DFT results

Formula	Symmetry	Theory	Computed band-gap energy [eV]
triclinic Sr3Ga2O6	P1	r2SCAN+rVV10	3.46